Calculated properties

Compound  Symmetry  Theory  Enthalpy of mixing ΔH_mix from the Imm2 end members InAlBSb3 and GaAlBSb3 [meV atom⁻¹]
InGaAl2B2Sb6  C2, #5  DFT-LDA  3.565